| crystal | symmetry | system | method | result |
|---|---|---|---|---|
| intermetallic YAgPb | P6̄2m | - | PET-MAD-S 1.6 (machine-learned potential) | formation energy from the elements -0.52 eV atom⁻¹ |
| ordered AlP₀.₅As₀.₅ | R3m | (112̄0) slab, slab thickness = 13.8 Å | PBE+D3 | ionisation energy 5.41 eV |